First-principles data

When an O atom (bonded to 2 In and 1 Ga at 1.84 to 2.21 Å) in non-crystalline InGaZnO4 formed by cooling at 270 kelvin per picosecond (defect-free, quenched sample 2) is calculated with HSE06 on r2SCAN geometries (remark: such values missed their lab check; a learned potential made the glass), the C_Q(¹⁷O) is 3.48 MHz.